ScHf (space group P-6m2), (20-23)-oriented surface
functional: r²SCAN
surface energy per unit area: 1.68 J m-2

Cu6MoO8 (space group Pm-3), (111)-oriented surface
functional: r²SCAN
surface energy per unit area: 0.76 J m-2

AgHg2AlTe4 (space group I-42m), (102)-oriented surface
functional: r2SCAN+rVV10
surface energy per unit area: 0.36 J m-2

MgMnSiO4 (space group Imma), (101) surface
functional: r²SCAN
remark: perhaps lowered by a distortion
surface energy per unit area: 0.41 J m-2